compound & symmetry & system & theory & specific surface energy [J/m^2] \\
\hline
(111)-oriented full-Heusler Rh2ZrSn surface & - & - & r²SCAN & 1.53 \\
LiScHf2Ge2 & P-4m2 & (001) surface & GGA-PBE & 1.35 \\
(211)-oriented Re3As7 surface & Im-3m & - & r²SCAN & 0.82 \\
(21-30)-oriented Hf2IrPt4Au surface & P-62m & - & r²SCAN & 2.01 \\
(010)-oriented ThRuB2 surface & Pnma & - & GGA-PBE & 2.14 \\
(211)-oriented CsCl-type LaIn surface & - & - & r²SCAN & 0.87 \\
LiMgPd & P4/nmm & (001) surface & r²SCAN & 0.38 \\
(0001)-oriented Ni2ZrGa surface & P63/mmc & spin polarization neglected & r²SCAN & 2.01 \\
AcPdGaSi2 & I4mm & (110) surface & r²SCAN & 1.04 \\
(10-13)-oriented BaAuGe surface & P63/mmc & - & GGA-PBE & 0.61 \\
(100)-oriented Pd8P surface & Cmmm & - & r²SCAN & 1.59 \\
(100)-oriented Lu3Ir surface & Pnma & - & r²SCAN & 1.25 \\